First-principles data

Q: What does DFT (r2SCAN) give for beryllium telluride (F-43m, No. 216) (fully relaxed (111)[11-2] shear deformation)?
A: The shortest Be-Te distance (among the unstrained crystal's neighbours, at the highest stress) is 2.41 Å and the longest Be-Te distance (among the unstrained crystal's neighbours, at the highest stress) is 2.70 Å.